transition-state theory on r²SCAN+rVV10 (no better than guessing on published processes) run on bare TiN(100) versus amorphous SiO2 with 4.1 OH per nm², initial uptake of tricarbonyl(trimethylenemethane)ruthenium after the inhibitor butanethiol (100 Pa; a full layer wherever it stays), gas-phase precursor at a pressure of 10 Pa (remark: this method missed its lab check on sticking probabilities; first steps on ideal surfaces, not a film's selectivity; one patch of a glass that a learned potential made; the reference surface relaxed to a lower form; the slab has a lower form; this approach missed its lab check on selectivity; uptake on TiN(100) may be too low) finished: log₁₀ of the uptake selectivity ratio, TiN(100) over SiO2, at 150 °C = -55.8